DFT results

formula	system	method	remark	result
the gas-phase dissociation MoOCl(NEt2)⁺ → MoO(NEt2) + Cl⁺	-	ωB97M-V//ωB97X-D3(BJ)	not checked against measurements	ΔE of dissociation at 0 K 10.12 eV
gas-phase reaction Si(CH3)3(NHSi(CH3)3) + Si(OH)(OSiH3)3 → Si(OH)(CH3)3 + Si(CH3)3(NHSi(OSiH3)3)	second reactant: a molecular model of a lone silanol; surface modeled: silica	ωB97M-V//ωB97X-D3(BJ)	not checked against measurements	ΔrH(298 K) -10.0 kJ/mol; reaction free energy ΔG at 100 °C and 1 bar -4.8 kJ/mol; reaction free energy ΔG at 200 °C and 1 bar -3.6 kJ/mol; reaction free energy ΔG at 300 °C and 1 bar -2.3 kJ/mol; reaction free energy ΔG at 400 °C and 1 bar -1.1 kJ/mol
a free-standing (100) film of 8 cation layers cut from anatase (I41/amd) TiO2	2×1 cell, with 7 HF taken up on each face per 72 Å² cell	r2SCAN+rVV10	not checked against measurements	⟨q_Bader⟩ of cations in cation layer 1 (surface layer = 1, average of both faces) 2.39 e; ⟨q_Bader⟩ of cations in cation layer 2 (surface layer = 1, average of both faces) 2.36 e; ⟨q_Bader⟩ of cations in cation layer 3 (surface layer = 1, average of both faces) 2.36 e; ⟨q_Bader⟩ of cations in cation layer 4 (surface layer = 1, average of both faces) 2.36 e
gas-phase dissociation V(O)Me2 → VMe2 + O	-	r2SCAN-D4//ωB97X-D3(BJ)	not checked against measurements	bond strength (BDE, 0 K) 6.87 eV
titanium nitride	vacancy-assisted diffusion of substitutional oxygen on nitrogen sites, path: the lowest for long-range travel	RPBE	not checked against measurements	migration energy barrier 2.91 eV
amorphous Si40C44H60 (SiC:H, [H] = 42 at.%)	reaction Si-C + NH3 → Si-NH2 + H-C of one molecule with one Si-C bond, at one 1.88 Å bond picked as typical, with the attacked Si bonded to 4 C, and the leaving C to 2 H and 2 Si at angles of 107°, 108° and 111° to the bond, in the product	r2SCAN+rVV10	the glass is a bond-switching model	QTAIM charge of the attacked Si center 2.82 e; Bader charge q(C) of the leaving atom -0.71 e; QTAIM charge of the molecule's N atom -1.55 e; Bader effective charge of the H atom that undergoes transfer 0.00 e
fcc palladium hydride	r2SCAN lattice parameters and atomic positions	HSE06 + Boltzmann transport with a constant mean free path	the same calculation in r2SCAN missed its lab check; the lattice has imaginary phonons at 295 K in one or more functionals	Hall carrier concentration nH at 295 K (from the magnitude of the mean RH) 24.7 ×10²² cm⁻³; Hall mobility μH at 295 K per nanometer of mean free path 0.281 cm²/(V s)
clean (110) surface of molybdenum	bis(tert-butylimido)bis(dimethylamido)molybdenum adsorbed on a full inhibitor layer of acetic acid (bound by AcOH → C2H3O* + O* + ½ H2; 3.9 per nm²), lateral cell area 1.54 nm², under 10 Pa of gas	transition-state theory on r2SCAN+rVV10	not checked against measurements; with estimated vibrations	log10(θ) at adsorption-desorption equilibrium for the intact molecule, 250 °C, reactions ignored -6.9